DFT results

DD-PBE0 on HSE06 geometries run on beta-Ga2O3 [C2/m], Os on Ga's site, charge +2, spin 3/2, on the Ga site with 6 O at a mean 2.00 Å, about Cs symmetry, nucleus: Ga with 6 O at 1.90 to 2.19 Å, 3.14 Å from the atom with the most spin, mean of 2 alike (remark: the isotropic part lacks core polarization) finished: isotropic hyperfine parameter a(⁶⁹Ga) = 28.5 MHz, ⁶⁹Ga anisotropic hyperfine parameter b (A∥ = a + 2b) = 1.64 MHz
PBEsol on HSE06 geometries run on α-Al2O3 [R-3c], Hf on Al's site next to Zn on Al's site, charge +1, spin 1/2, about C1 symmetry, nucleus: Hf with 6 O at 1.99 to 2.09 Å, part of the defect, 3.98 Å from the atom with the most spin (remark: HSE06, which gave the structure, may spread the hole too far) finished: net unpaired spin inside the atomic Voronoi polyhedron = -0.001 electrons
r2SCAN on r2SCAN+rVV10 geometries run on hydroxyl-covered monoclinic HfO₂(1̄11) with OH densities of 2.3 nm⁻² (terminal) and 2.3 nm⁻² (bridging), intact adsorbed C2H2, areal coverage of 0.76 per square nanometer (remark: a bond of the surface opens) finished: vacuum level (VL) shift due to the adsorbate, referenced to the adsorbate-free surface = 0.02 eV
PBEsol ΔSCF on r2SCAN+rVV10 geometries run on bare (110) face of In₀.₅Ga₀.₅As, surface Ga atom (bonded to 3 As, and to O of the adsorbate; 0.6 Å below the adsorbate-free surface's top heavy atom) beside intact adsorbed H2O, areal coverage of 0.69 per square nanometer (remark: its lab check passed, but had no case like this; the alloy is an ordered stand-in) finished: ΔE_B(Ga 2p3/2) relative to the substrate line = 0.16 eV
DFT (PBEsol) run on P diffusion along the coincidence interface of Ru(0001) with O-terminated α-quartz SiO2(0001), surface cell ratio 13:4, misorientation 13.9°, ε1 = -0.9% and ε2 = -0.9% in SiO₂ (remark: the same calculation in r2SCAN missed its lab check; an idealized interface) finished: diffusion activation energy along [21̄1̄0], including any defect formation = 2.59 eV, diffusion activation energy along [011̄0], including any defect formation = 2.59 eV, activation energy in the easiest direction minus the bulk value = -1.37 eV, effective boundary activation energy with segregation, Q_gb + E_seg, minus the bulk activation energy (lowest-Q direction) = -3.23 eV
r2SCAN+rVV10 run on NH₂-terminated α-cristobalite SiO₂(101) at 4.9 NH₂ nm⁻², etch step (*O)2Si(OH)2 + H2O(g) + H2O(g) → (*O)Si(OH)3 + *OH + H2O(g) (H2O breaking the Si-O back bond, with a second H2O as the proton's relay; once the site has reacted with 1 H2O), lateral cell size: 1.63 nm² (remark: the surface is metastable, as it has a lower form) finished: top of the slab's occupied states relative to vacuum at the end of the step, with any evolved gas removed = -6.02 eV, vacuum-aligned lowest unoccupied level of the product slab, free of gaseous products = -0.93 eV, Δμ_⊥ per cell (outward positive, post-step minus pre-step surface, any gas product gone) = -0.04 e Å
r2SCAN molecular dynamics run on (2×1)-reconstructed silicon (100) surface with one fluorine atom bonded to each dimer atom, one impact of a neutral 25 eV Ne atom, normal incidence at 0 K, aimed 0.1 Å off the highest Si, the path missing an F 1.5 Å above the top by 0.59 Å and a top-level Si by 0.10 Å, z measured downward from the host's highest atom, negative above it (remark: one trajectory, not a mean) finished: projectile depth at 0.8 fs = -4.24 Å, projectile depth at 5.1 fs = -3.59 Å, projectile depth at 9.3 fs = -2.94 Å, projectile depth at 13.4 fs = -2.45 Å, projectile depth at 15.9 fs = -2.28 Å, projectile depth at 23.6 fs = -1.96 Å
LAK on r2SCAN geometries run on a-InZnO (In:Zn = 2:1), In atom (bonded to 5 O; to 6 O without the defect; 2.61 Å from the defect) at an O vacancy holding one H (charge +1; as H on metal; the missing O was bonded to 4 In; nearest metals In at 1.9 Å, In at 2.1 Å, In at 2.4 Å, In at 2.6 Å and In at 3.3 Å) (remark: such values missed their lab check, which had only other elements; a learned potential made the glass; the sign means little, as η is near 1) finished: nuclear quadrupole interaction constant C_Q(¹¹⁵In) = -200 MHz
r2SCAN+rVV10 on r2SCAN geometries run on Si0.5Ge0.5(100)-(2×1), with one H on each dimer atom, recoil ejection of Ge from the surface, kick along the outward normal to the Ge atom, which has 3 Ge-Ge and 1 Ge-Si bonds to the surface and lies 2.66 Å below the highest atom, 1.22 nm² cell at 0 K (remark: not checked against measurements) finished: rigid dissociation energy for loss of neutral Ge (no atoms relaxed) = 7.96 eV
r2SCAN on r2SCAN+rVV10 geometries run on a-Si₂N₂O, reaction Si-N + CH3OH → Si-OCH3 + H-N of one molecule with one Si-N bond, single bond of length 1.73 Å chosen for a low saddle-point energy, nearest neighbours 1 O and 3 N for the attacked Si and 3 Si for the leaving N, angles to the bond at the latter 93° and 156° (remark: barely checked against measurements; a learned potential made the glass; probably about 0.2 eV too low, to judge by coupled cluster on molecules; the attacked bond doesn't fully break; a higher saddle may lie on the way) finished: ΔE‡ (relative to the separated gas molecule and glass) = 1.41 eV
transition-state theory on r2SCAN+rVV10 with PBEsol's prefactor run on Ir/Ir(111), single adatom at a B-type step with alternating Ir and Co edge atoms (remark: this method missed its lab check on barriers; the adatom is metastable, as it's lower once it enters or rearranges the surface; the added element's arrangement is assumed) finished: hop frequency per pathway along the bottom of the step at 25 °C = 0.0016 s⁻¹, hop frequency per pathway along the bottom of the step at 100 °C = 1.6 s⁻¹, hop frequency per pathway along the bottom of the step at 250 °C = 4100 s⁻¹, hop frequency per pathway along the bottom of the step at 400 °C = 320000 s⁻¹
HISS run on an O vacancy with added F near the interface of SiO2 on Si0.75Ge0.25(001) strained to Si, 5.6 Å into the amorphous SiO2 from interface 1 (remark: one site in one model; one charge is only metastable; the same calculation in HSE06 missed its lab check) finished: Fermi level position above the Si₀.₇₅Ge₀.₂₅ VBM where the stable charge state changes between 0 and -1 = 1.35 eV
harmonic transition-state theory on r2SCAN+rVV10//rev-vdW-DF2 run on elementary step NH₃* + Cl* → NH₂* + HCl* on Si/Ti-terminated Ti₅Si₃(0001) (remark: the same calculation in rev-vdW-DF2 missed its lab check on barriers; run without spin, with rev-vdW-DF2's change with spin added; the program warned about an electronic state) finished: common logarithm of the rate constant of the forward reaction in s⁻¹ per site, at 200 °C and unit coverages = -11.5, common logarithm of the rate constant of the forward reaction in s⁻¹ per site, at 300 °C and unit coverages = -7.1, common logarithm of the rate constant of the forward reaction in s⁻¹ per site, at 400 °C and unit coverages = -4.0, common logarithm of the rate constant of the back reaction in s⁻¹ per site, at 300 °C and unit coverages = 9.3
rev-vdW-DF2 run on reaction MoCp(CO)2(NO)* → MoCp(CO)2* + NO* on Mo(321) precovered with 6.6 CO per nm², periodic surface cell of 1.67 square nanometres (remark: the saddle has no imaginary mode on a rigid slab; the layer rearranges into a higher form than its reference, and a lower one may exist) finished: Mo-N separation at the saddle point for the dissociating bond = 3.19 Å, q_ads(TS), net Bader charge = -3.48 e, zero-point energy correction to the forward activation energy = -0.04 eV
rev-vdW-DF2 run on Al(CH3CH(CH2)CH3)3I adsorbed on Al/Cu-terminated η2-CuAl(001) (axes b < c < a) finished: net Bader charge of the adsorbate = -0.90 e, work function shift on adsorption at 1 adsorbate per 1.48 nm² = 0.16 eV, upper end of the adsorbate's harmonic vibrational spectrum = 3012 cm-1
HISS run on F_O in amorphous In-Zn oxide (In:Zn = 1:2), E_F at the conduction band edge, referenced to half the total energies of F₂ and O₂ (remark: a learned potential made the glass; not checked against measurements; some sites trap no further electrons) finished: formation energy standard deviation among defect sites, charge +1 = 0.35 eV
B2GP-PLYP-D3(BJ)//ωB97X-D3(BJ) run on the gas-phase dissociative ionization e⁻ + La(NEtMe)2(OH) → La(NEtMe)(OH)⁺ + NEtMe + 2 e⁻ (remark: not checked against measurements) finished: thermodynamic threshold energy at 0 K = 8.08 eV
RPBE run on Ti adatom at a close-packed Ni(100) step (remark: the same calculation in r2SCAN+rVV10 missed its lab check on metal adatoms) finished: adatom adsorption energy at the lower step edge, referenced to the isolated atom (negative if bound) = -5.713 eV
PBEsol ΔSCF on r2SCAN+rVV10 geometries run on adsorbate-free Ta (110) facet, F atom (bonded to 3 Ta of the surface) of reacted SiF4 (split into F3Si (on Ta) and F (on Ta)), areal coverage of 0.81 per square nanometer (remark: not checked against measurements; other products may be lower) finished: BE(F 1s) + Φ(adsorbate-free surface) − BE(F 1s, F bonded to Si in SiF₄ gas) = -4.20 eV
harmonic transition-state theory on optB88-vdW//rev-vdW-DF2 run on dissociation of adsorbed Al(CH₃)₂Cl into adsorbed Al(CH₃)₂ and Cl on PF₃-precovered Al/Ir-terminated IrAl(110) (2.9 PF₃/nm²), periodic surface cell of 1.02 square nanometres (remark: the same calculation in rev-vdW-DF2 missed its lab check on clean surfaces' barriers; a bond is so stretched that an adsorbate may be little more than its pieces; it may split as it lands; no saddle was found on the path; may be too fast, as any rise to the separated fragments isn't counted) finished: log10 k_f(200 °C) in s⁻¹ = 9.6, log10 k_f(300 °C) in s⁻¹ = 10.3, log10 k_f(400 °C) in s⁻¹ = 10.9
r2SCAN+rVV10 run on Pca2_1 ZrO₂ (111) slab in vacuum (5 cation layers), polar axis ∥ c, 2 O removed and 2 NH put in instead at each surface of a 46 Å² cell (remark: not checked against measurements; sensitive to the arrangement of H) finished: vacuum level on the side the polarization points toward minus that on the opposite side = -1.26 eV
RPBE on rescaled r2SCAN geometries run on Pd₂Al₃ [P3̄m1], free-standing [101̄0] nanowire (d = 0.74 nm), 20 atoms per unit cell, composition Al₁₂Pd₈ (remark: this method missed its lab check on elements' work functions; partly reconstructed from the ideal cut; a lower structure may have been missed) finished: work function = 4.22 eV
HSE06 hybrid DFT run on wurtzite beryllium oxide, B-for-Be substitution, overall spin moment 0 μB when the defect charge is -1, 1 μB when it is -2 (remark: it has rearranged away from the named sites; one charge is never the lowest (negative U)) finished: trap level E_t − E_v (1-/2-) = 8.80 eV, trap depth E_c − E_t (1-/2-) = 0.76 eV
r2SCAN+rVV10 run on hydrogenated amorphous silicon carbide (a-SiC:H, 42 at.% H, Si₄₀C₄₄H₆₀ cell), reaction Si-CH3 + H2S → Si-SH + CH4 of one molecule with one Si-CH3 bond, one reaction site selected for a low transition state, bond length 1.85 Å, 4 C on the attacked Si, 3 H and 1 Si on the leaving C, angles to that bond at C of 105°, 111° and 116° (remark: not checked against measurements; the glass is a bond-switching model) finished: relative energy ΔE of the reactant complex (free gas + empty glass = 0) = 0.08 eV